First-principles data

| Formula | Case | Theory | Remark | Total kinetic energy of the slab atoms after 51 fs [eV] | Total kinetic energy of the slab atoms after 61.7 fs [eV] | Total kinetic energy of the slab atoms after 72.2 fs [eV] | Total kinetic energy of the slab atoms after 115.2 fs [eV] | Total kinetic energy of the slab atoms after 157.2 fs [eV] |
|---|---|---|---|---|---|---|---|---|
| clean W(110) | one impact of a neutral 15 eV Ar atom, at normal incidence, aiming point 0.1 Å from the highest W atom, line of incidence 0.10 Å from surface W and 1.48 Å from W at a depth of 2.1 Å, substrate at 0 K, depths relative to the highest substrate atom, positive into the substrate | r2SCAN molecular dynamics | one trajectory, not a mean | 5.93 | 4.13 | 2.75 | 2.09 | 2.68 |